{"compound": "surface reaction SiH3SiH2SiH2_ads → SiH2SiH2_ads + SiH3_ads on TaSi2(10-12), Si termination", "method": "optB88-vdW//rev-vdW-DF2", "remark": "the same calculation in rev-vdW-DF2 missed its lab check", "reaction barrier measured from the adsorbed reactant [eV]": 0.44}
{"compound": "second intermediate in the aqueous cleavage of the Si-C bond of Si(OH)3-CH2SiH3 (a cluster model of SiC or SiCO) by H3PO4", "system": "3 further explicit waters, etchant at 1 mol/L, dissociative path; at this point: with the bond broken and nothing in its place", "method": "ωB97M-V/SMD//B3LYP-D4", "IAO atomic charge at the Si centre [e]": 1.87, "leaving-carbon IAO charge [e]": -0.89}
{"compound": "(110) face of bare tungsten", "system": "ordered monolayer of the phosphonic acid C12H24F3O3P (R-PO(OH)2 → RPO3H* + ½ H2, R = 12,12,12-trifluorododecyl), 3.54 molecules per nm², 1 per cell", "method": "rev-vdW-DF2", "remark": "this kind of calculation missed its lab check; such tilts were far too large", "inclination of the molecular tails to the surface normal [°]": 49}
{"compound": "heavily doped SiGe (F-43m) with 3.7% substitution of Ge by Sn ([Sn] = 8.7×10²⁰ cm⁻³)", "system": "ordered alloy, periodic array of neutral dopants, at the undoped r2SCAN lattice, no spin-orbit coupling", "method": "LAK on r2SCAN geometries", "remark": "not checked against measurements", "CBM-referenced L-valley energy of the dopant-free host [eV]": 0.451, "change with doping in the height of the L valley above the conduction band edge [eV]": 0.014}
{"compound": "non-crystalline InGaZnO4", "system": "O atom (bonded to 2 In and 2 Zn; 3.95 Å from the defect) at interstitial H (charge -1; as a hydroxyl; nearest metals Zn at 2.1 Å, Ga at 2.4 Å, In at 2.5 Å, Zn at 2.6 Å and Zn at 2.7 Å)", "method": "r2SCAN", "remark": "such values missed their lab check; a learned potential made the glass; metals trap two of the electrons, and in HSE06 such forms are almost never as stable as charge +1; includes a lasting rearrangement of the glass", "¹⁷O quadrupolar coupling constant C_Q [MHz]": 2.64, "quadrupolar asymmetry": 0.64}
{"compound": "bare molybdenum(110)", "system": "reaction C2H3O* → CH3* + CO* at a full inhibitor layer of acetic acid (bound by AcOH → C2H3O* + O* + ½ H2; 3.9 per nm²), 1.54 nm² cell", "method": "r2SCAN+rVV10", "C-C distance at the transition state, for a bond that the reaction breaks [Å]": 2.16, "lower limit of the transition-state imaginary frequency [cm^-1]": 341, "zero-point energy change from the reactant state to the transition state [eV]": -0.07}
{"compound": "amorphous Al2O3 with 7.2 OH per nm²", "system": "reaction Mo(CO)6 → Mo(CO)5* + CO at a full inhibitor layer of butylphosphonic acid (bound by BuPO3H2 + OH* → PC4H10O3* + H2O; 5.4 per nm²), 1.11 nm² cell, gas at 10 Pa", "method": "transition-state theory on ωB97M-V//r2SCAN+rVV10", "remark": "not checked against measurements; a structure isn't fully relaxed; from a constrained structure, not a true saddle; one patch of a glass that a learned potential made; the reference layer relaxed to a lower form; the slab has a lower form; with estimated vibrations", "log10[k(250 °C)/s⁻¹] for the adsorbed precursor state reacting": -107.6}
{"compound": "TiO2", "space_group": "P42/mnm", "system": "slip by [001] on (010), between atomic planes 0.90 Å apart", "method": "PBEsol on r2SCAN geometries", "remark": "not checked against measurements; the crystal is soft or unstable, so it depends on the cell's height", "unstable SFE with out-of-plane relaxation only [mJ/m²]": 1759}
{"compound": "AgCa", "space_group": "Cmcm", "method": "LAK", "remark": "not checked against measurements", "AFS (sum of spin-up and spin-down) [Å⁻²]": 23.1, "average carrier speed at the Fermi level [×10⁵ m/s]": 7.27, "g(EF), electronic density of states per atom at the Fermi level [states/(eV atom)]": 0.646}
{"compound": "gaseous RhOBr⁻", "system": "quartet, anion of: bromooxorhodium", "method": "r2SCAN-D4//ωB97X-D3(BJ)", "remark": "the doublet is spin-contaminated, so the true gap may differ much", "electronic energy of the doublet relative to the quartet [eV]": 0.16}
{"compound": "interstitial H near the interface of SiO2 on the polar faces of Al0.25Ga0.75N", "system": "4.8 Å into the Al0.25Ga0.75N from interface 2, the N face, (000-1), of Al0.25Ga0.75N against SiO2, bonded to 1 N at charge +1, bonded to 2 Al + 1 Ga at charge -1", "method": "TASK", "remark": "one site in one model; a metastable level in HSE06; the same calculation in HSE06 missed its lab check", "ε(0/-1) − E_VBM, Al0.25Ga0.75N [eV]": 1.30}
{"compound": "(101) surface of α-cristobalite SiO2 with a single-silanol density of 4.9 nm⁻²", "system": "C atom (in C4H11NSi; bonded to 2 H and Si) of the adsorbed product of the step O-SiMe2(NMe2)* + H → O-SiMe(NMe2)(CH2)* + H2 (earlier: SiMe2(NMe2)2 binds at O-H and loses NMe2 as HNMe2), coverage 0.61 per nm²", "method": "r2SCAN on r2SCAN+rVV10 geometries", "remark": "the product may have lower forms", "Bader charge on C in the ground state [e]": -0.77, "C local magnetic moment (spin part, ground state) [Bohr magnetons]": 0.45}
{"compound": "gas-phase dissociative ionization e⁻ + BH2(OtBu) → BH2⁺ + OtBu + 2 e⁻", "method": "CCSD(T)//ωB97X-D3(BJ)", "remark": "not checked against measurements", "reaction threshold energy from thermochemistry at 0 K [eV]": 14.27}
{"compound": "the gas-phase ion-pair formation e⁻ + Sc(SiMe3)Cl2 → Sc(SiMe3)Cl⁺ (rearranged) + Cl⁻ + e⁻", "method": "r2SCAN-D4//ωB97X-D3(BJ)", "remark": "not checked against measurements", "reaction threshold energy from thermochemistry at 0 K [eV]": 7.40}
{"compound": "fragmentation of a free MnBr molecule into Mn⁺ + Br⁻ by inelastic electron scattering", "method": "PBE0-D3(BJ)//ωB97X-D3(BJ)", "remark": "not checked against measurements", "reaction threshold energy from thermochemistry at 0 K [eV]": 7.05}
{"compound": "reaction Mo((CH3)3CNH)N* → MoN* + (CH3)3CNH* on Mo/N-terminated β-Mo2N(001)", "method": "harmonic transition-state theory on RPBE//rev-vdW-DF2", "remark": "no saddle, as the path falls straight to the products", "log10 of the forward rate constant in s⁻¹ at 200 °C": -1.2, "log10 of the forward rate constant in s⁻¹ at 300 °C": 1.1, "log10 of the forward rate constant in s⁻¹ at 400 °C": 2.7, "log10 of the reverse rate constant in s⁻¹ at 300 °C, per site at unit coverages": 10.1}
{"compound": "the transition state of the gas-phase abstraction Al(CH3CH(CH3)O)(CH3)2 + CH3 → Al(CH3C(CH3)O)(CH3)2 + CH4", "system": "doublet path", "method": "ωB97X-D3(BJ)", "breaking C–H bond length [Å]": 1.26, "MBO(C–H) for the breaking bond": 0.56, "forming C–H bond length [Å]": 1.47, "Mayer's bond order for the nascent carbon-hydrogen bond": 0.47}
{"compound": "amorphous Si3N4 with 4.3 NH2 and 4.3 NH per nm²", "system": "CF3COOH adsorbed, 1.16 nm² cell, gas at 10 Pa", "method": "transition-state theory on ωB97M-V//r2SCAN+rVV10", "remark": "not checked against measurements; one patch of a glass that a learned potential made; the slab has a lower form", "log10 of the equilibrium fractional coverage by the intact molecule at 250 °C, ignoring reactions": -4.9}
{"compound": "NH2_ads on rhodium (111)", "method": "rev-vdW-DF2", "remark": "this method missed its lab check", "E_form using NH3 gas and H2 gas as references [eV]": -0.48}
{"compound": "polar orthorhombic (Pca21) Hf0.5Zr0.5O2 with Sm on 18.8% of the cation sites and compensating vacancies on 4.69% of the O sites", "system": "stress-free, one quasi-random Hf13Zr13Sm6O61 cell", "method": "r2SCAN+rVV10", "remark": "not checked against measurements; the polar phase is strongly distorted; a more distorted form of the stress-free polar phase is lower", "lattice parameter a [Å]": 5.265, "b-axis lattice constant [Å]": 5.153, "unit-cell dimension along the c axis [Å]": 5.163}
{"compound": "aqueous [Ta(C4H4O6)(OH)3(H2O)]", "system": "octahedral, singlet, ligand bound by 1 alcohol O and 1 carboxyl O, protonated at alcohol O and carboxyl O; ligand, in any protonation state: L-tartrate", "method": "B3LYP-D4/C-PCM with 12 explicit outer waters", "mean bond length from Ta to the ligand's alcohol O [Å]": 1.966, "avg. d(Ta–O_carboxyl) [Å]": 2.170, "average Ta–OH bond length [Å]": 1.917, "mean Ta–O(aqua) distance [Å]": 2.280, "nHB donated to outer-shell waters": 5, "nHB accepted from outer-shell waters": 7}
{"compound": "amorphous In-Ga-Zn oxide (In:Ga:Zn = 1:2:1)", "system": "O atom (neighbours Ga at 1.83 Å (which has 4 O), Ga at 1.86 Å (5 O), In at 2.13 Å (5 O)), defect-free, quenched sample 3", "method": "r2SCAN", "remark": "not checked against measurements; a learned potential made the glass", "initial-state O 1s binding energy relative to the average for oxygen in the defect-free film [eV]": 0.28}
{"compound": "antipolar orthorhombic (Pbca) Hf0.5Zr0.5O2 with Y on 12.5% of the cation sites and compensating vacancies on 3.12% of the O sites", "system": "stress-free, one quasi-random Hf14Zr14Y4O62 cell", "method": "r2SCAN+rVV10", "remark": "not checked against measurements", "relative energy (polar Pca2_1 phase = 0) [meV per formula unit]": -2.3}
{"compound": "non-crystalline In–Ga–Zn oxide with [In]:[Ga]:[Zn] = 3:1:1", "system": "In atom (bonded to 6 O; 3.73 Å from the defect) at an O vacancy (charge 0; the missing O was bonded to 2 In and 2 Zn; nearest metals In at 1.8 Å, Zn at 2.0 Å, Zn at 2.1 Å, In at 2.4 Å and Zn at 3.2 Å)", "method": "HSE06 on r2SCAN geometries", "remark": "such values missed their lab check, which had only other elements; a learned potential made the glass", "¹¹⁵In NQCC (C_Q) [MHz]": -281}
{"compound": "O-precovered Ru(0001) (0.25 ML, hcp sites, 2×2)", "system": "O atom (bonded to C, and to Ru of the surface) of intact adsorbed tBuCOOH, coverage 0.99 per nm²", "method": "PBEsol ΔSCF on r2SCAN+rVV10 geometries", "remark": "not checked against measurements", "core-level O 1s binding-energy shift (relative to O bonded to C in gaseous tBuCOOH, after adding the adsorbate-free surface's work function) [eV]": -0.53}
{"compound": "pair of neutral N and Ne atoms in vacuum", "system": "lowest electronic state found, relative to the separate atoms", "method": "scalar-relativistic LDA", "remark": "not checked against measurements", "pair interaction energy at an interatomic distance of 0.7 Å [eV]": 59.23, "pair interaction energy at an interatomic distance of 0.8 Å [eV]": 34.29, "pair interaction energy at an interatomic distance of 0.9 Å [eV]": 20.77, "pair interaction energy at an interatomic distance of 1 Å [eV]": 13.29, "pair interaction energy at an interatomic distance of 1.1 Å [eV]": 9.018, "pair interaction energy at an interatomic distance of 1.2 Å [eV]": 6.478}
{"compound": "silicon (100) surface in the 2×1 reconstruction with one hydrogen atom at each end of every dimer", "system": "etch step (*Si)2(*SiH)SiCl + H2O(g) → (*Si)2SiCl(OH) + *SiH2 (H2O breaking the Si-Si dimer bond), 1.18 nm² cell", "method": "transition-state theory on rev-vdW-DF2//r2SCAN+rVV10", "remark": "r2SCAN+rVV10 missed its lab check on barriers", "base-10 logarithm of the reaction rate in s⁻¹ per unoccupied site, starting from the gaseous reactant at 1 Torr and 25 °C": -15.2, "base-10 logarithm of the reaction rate in s⁻¹ per unoccupied site, starting from the gaseous reactant at 1 Torr and 250 °C": -7.7, "base-10 logarithm of the reaction rate in s⁻¹ per unoccupied site, starting from the gaseous reactant at 1 Torr and 600 °C": -3.6, "log base 10 of the per-second reaction rate constant of the adsorbed species at 25 °C": -8.9, "log base 10 of the per-second reaction rate constant of the adsorbed species at 250 °C": -0.3}
{"compound": "w-GaN:Sc with Sc at 41.7% of cation sites", "system": "(0001) film at -3% biaxial strain, one quasi-random Ga28Sc20N48 cell, uniform polarization reversal through the layered hexagonal structure", "method": "HSE06 on r2SCAN+rVV10 geometries", "remark": "not checked against measurements", "activation barrier for ferroelectric switching [meV per formula unit]": 465.5}
{"compound": "gaseous AlMe(nPr)", "system": "name: methyl(propyl)aluminium", "method": "CCSD(T)//ωB97X-D3(BJ)", "ionization energy (adiabatic) [eV]": 5.93}
{"compound": "boron nitride (BN)", "space_group": "F-43m", "system": "Ni_B, in its lowest form at each charge", "method": "HSE06", "remark": "not checked against measurements", "(+/0) thermodynamic transition level above the valence band edge [eV]": 0.15, "pressure derivative of the (+1/0) level position above the valence-band maximum [meV/GPa]": 3, "pressure coefficient of the energy separation from the (+1/0) level up to the CBM [meV/GPa]": 0}
{"compound": "gas-phase oxidative addition Rh(MeCp) + NH3 → RhH(MeCp)(NH2)", "method": "ωB97M-V//ωB97X-D3(BJ)", "remark": "this method missed its lab check on transition metals' reaction enthalpies", "enthalpy of reaction at 298 K [kJ mol⁻¹]": -109.2, "ΔG_rxn (100 °C, 1 bar) [kJ mol⁻¹]": -48.0, "ΔG_rxn (200 °C, 1 bar) [kJ mol⁻¹]": -31.5, "ΔG_rxn (300 °C, 1 bar) [kJ mol⁻¹]": -15.1, "ΔG_rxn (400 °C, 1 bar) [kJ mol⁻¹]": 1.1}
{"compound": "reaction [Sn(OH)2(H2O)4]²⁺ ⇌ [Sn(OH)3(H2O)3]⁺ + H⁺ in aqueous solution", "method": "r2SCAN-D4/SMD//B3LYP-D4 with 12 explicit outer waters", "remark": "the same calculation in ωB97M-V/SMD missed its lab check; the method's mean absolute error on like measurements is 2.6 log units; a structure keeps a stray imaginary mode", "pK_a at 25 °C": -0.7}